Calculated properties

Task: estimate the DFT-r2SCAN result for AlAs.
Answer: modulus of elasticity in shear 45 GPa and Young modulus 113 GPa
Experimentally, it has a shear modulus of 42.4 GPa and a Young's modulus of 116 GPa.

Task: estimate the DFT-r2SCAN result for PtAg3 [Pmmm].
Answer: modulus of elasticity in shear 37 GPa and Young modulus 102 GPa